Computed values

Formula & Space group & Case & Method & Remark & E$_{vac}$ − E$_{CBM}$ (G0W0, most stable face) [eV] & Ionisation potential of the most stable crystal face from one-shot GW [eV] \\
\hline
Dy$_{11}$O$_{24}$Y$_5$ & P1 & (11-3)-oriented surface & G0W0@r²SCAN, with the vacuum from r²SCAN & 4f levels left out & 1.37 & 7.49 \\